Simulation summary

formula	symmetry	case	theory	result
full-Heusler Ni2MnGe	-	-	a learned potential, harmonic, on a structure that the potential relaxed and DFT didn't	MLIP-predicted lowest ω_opt(Γ) (< 0 if imaginary) 147 1/cm; ω_max(Γ) (MLIP, no LO-TO splitting) 254 1/cm; minimum phonon frequency over cell-doubling q-points with a machine-learned interatomic potential (negative values denote imaginary frequencies) 69 1/cm; largest imaginary phonon frequency from a machine-learning potential (given as negative, 0 if none) 0 1/cm; upper limit of the phonon spectrum predicted by an ML potential 271 1/cm; ⟨ω_ph⟩ (ML potential) 168 1/cm
Ni3Pt5O12	Immm	-	PET-OMat, harmonic (on a structure that the potential relaxed and DFT didn't)	MLIP-predicted lowest ω_opt(Γ) (< 0 if imaginary) 101 1/cm; ω_max(Γ) (MLIP, no LO-TO splitting) 744 1/cm; minimum phonon frequency over cell-doubling q-points with a machine-learned interatomic potential (negative values denote imaginary frequencies) -42 1/cm; largest imaginary phonon frequency from a machine-learning potential (given as negative, 0 if none) -42 1/cm; upper limit of the phonon spectrum predicted by an ML potential 760 1/cm
monoclinic Eu(OH)2I	P21/m, #11	-	PET-OMat, harmonic (on a structure that the potential relaxed and DFT didn't)	MLIP-predicted lowest ω_opt(Γ) (< 0 if imaginary) 40 1/cm; ω_max(Γ) (MLIP, no LO-TO splitting) 3579 1/cm; minimum phonon frequency over cell-doubling q-points with a machine-learned interatomic potential (negative values denote imaginary frequencies) -105 1/cm; largest imaginary phonon frequency from a machine-learning potential (given as negative, 0 if none) -105 1/cm; upper limit of the phonon spectrum predicted by an ML potential 3581 1/cm
tetragonal (CNCl)4(CCl4)	I-4, #82	-	a learned potential, harmonic, on a structure that the potential relaxed and DFT didn't	MLIP-predicted lowest ω_opt(Γ) (< 0 if imaginary) 30 1/cm; ω_max(Γ) (MLIP, no LO-TO splitting) 2245 1/cm; minimum phonon frequency over cell-doubling q-points with a machine-learned interatomic potential (negative values denote imaginary frequencies) -8 1/cm; upper limit of the phonon spectrum predicted by an ML potential 2248 1/cm
rhombohedral KLiCdS2 (potassium lithium cadmium sulfide)	R3m, #160	-	a learned potential, harmonic, on a structure that the potential relaxed and DFT didn't	MLIP-predicted lowest ω_opt(Γ) (< 0 if imaginary) 18 1/cm; ω_max(Γ) (MLIP, no LO-TO splitting) 410 1/cm; minimum phonon frequency over cell-doubling q-points with a machine-learned interatomic potential (negative values denote imaginary frequencies) 9 1/cm; largest imaginary phonon frequency from a machine-learning potential (given as negative, 0 if none) 0 1/cm; upper limit of the phonon spectrum predicted by an ML potential 423 1/cm; ⟨ω_ph⟩ (ML potential) 198 1/cm
hexagonal BaSrO2 (barium strontium oxide)	P63/mmc, #194	-	a learned potential, harmonic, on a structure that the potential relaxed and DFT didn't	MLIP-predicted lowest ω_opt(Γ) (< 0 if imaginary) 67 1/cm; ω_max(Γ) (MLIP, no LO-TO splitting) 460 1/cm; minimum phonon frequency over cell-doubling q-points with a machine-learned interatomic potential (negative values denote imaginary frequencies) 35 1/cm; largest imaginary phonon frequency from a machine-learning potential (given as negative, 0 if none) 0 1/cm; upper limit of the phonon spectrum predicted by an ML potential 476 1/cm; ⟨ω_ph⟩ (ML potential) 206 1/cm
CsKAu2S4	P4/mnc	element: K	PET-MAD, harmonic, on a structure that the potential relaxed and DFT didn't	MLIP-predicted lowest ω_opt(Γ) (< 0 if imaginary) 23 1/cm; ω_max(Γ) (MLIP, no LO-TO splitting) 333 1/cm; minimum phonon frequency over cell-doubling q-points with a machine-learned interatomic potential (negative values denote imaginary frequencies) 19 1/cm; largest imaginary phonon frequency from a machine-learning potential (given as negative, 0 if none) 0 1/cm; upper limit of the phonon spectrum predicted by an ML potential 341 1/cm; ⟨ω_ph⟩ (ML potential) 167 1/cm
Fe2V4O13	P2/m	-	PET-OMat, harmonic, on a structure that the potential relaxed and DFT didn't	MLIP-predicted lowest ω_opt(Γ) (< 0 if imaginary) -35 1/cm; ω_max(Γ) (MLIP, no LO-TO splitting) 994 1/cm; minimum phonon frequency over cell-doubling q-points with a machine-learned interatomic potential (negative values denote imaginary frequencies) -39 1/cm; largest imaginary phonon frequency from a machine-learning potential (given as negative, 0 if none) -39 1/cm; upper limit of the phonon spectrum predicted by an ML potential 1037 1/cm
orthorhombic CsFeZrF7 (cesium iron zirconium fluoride)	Cmcm, #63	element: Fe	PET-OMat, harmonic (on a structure that the potential relaxed and DFT didn't)	MLIP-predicted lowest ω_opt(Γ) (< 0 if imaginary) 27 1/cm; ω_max(Γ) (MLIP, no LO-TO splitting) 550 1/cm; minimum phonon frequency over cell-doubling q-points with a machine-learned interatomic potential (negative values denote imaginary frequencies) 20 1/cm; largest imaginary phonon frequency from a machine-learning potential (given as negative, 0 if none) 0 1/cm; upper limit of the phonon spectrum predicted by an ML potential 555 1/cm; ⟨ω_ph⟩ (ML potential) 231 1/cm
trigonal Mg2ZrBr6 (magnesium zirconium bromide)	P3m1, #156	-	a learned potential, harmonic, on a structure that the potential relaxed and DFT didn't	MLIP-predicted lowest ω_opt(Γ) (< 0 if imaginary) 16 1/cm; ω_max(Γ) (MLIP, no LO-TO splitting) 372 1/cm; minimum phonon frequency over cell-doubling q-points with a machine-learned interatomic potential (negative values denote imaginary frequencies) 8 1/cm; largest imaginary phonon frequency from a machine-learning potential (given as negative, 0 if none) 0 1/cm; upper limit of the phonon spectrum predicted by an ML potential 373 1/cm; ⟨ω_ph⟩ (ML potential) 158 1/cm
trigonal LuAcCl6 (lutetium actinium chloride)	P312, #149	-	PET-MAD, harmonic (on a structure that the potential relaxed and DFT didn't)	MLIP-predicted lowest ω_opt(Γ) (< 0 if imaginary) -23 1/cm; ω_max(Γ) (MLIP, no LO-TO splitting) 257 1/cm; minimum phonon frequency over cell-doubling q-points with a machine-learned interatomic potential (negative values denote imaginary frequencies) -19 1/cm; largest imaginary phonon frequency from a machine-learning potential (given as negative, 0 if none) -23 1/cm; upper limit of the phonon spectrum predicted by an ML potential 257 1/cm
cubic Li2PdCuH6 (lithium palladium copper hydride)	Fm-3m, #225	-	PET-MAD, harmonic (on a structure that the potential relaxed and DFT didn't)	MLIP-predicted lowest ω_opt(Γ) (< 0 if imaginary) 110 1/cm; ω_max(Γ) (MLIP, no LO-TO splitting) 1682 1/cm; minimum phonon frequency over cell-doubling q-points with a machine-learned interatomic potential (negative values denote imaginary frequencies) 84 1/cm; largest imaginary phonon frequency from a machine-learning potential (given as negative, 0 if none) 0 1/cm; upper limit of the phonon spectrum predicted by an ML potential 1729 1/cm; ⟨ω_ph⟩ (ML potential) 626 1/cm